Computed values

## SnTa2MoS6 (space group P6322), species: SnS, start: crystal
r²SCAN+rVV10 results
energy to give off solid SnS: 0.29 eV per formula unit of SnS
mass loss as SnS in the first decomposition step: 19.6 %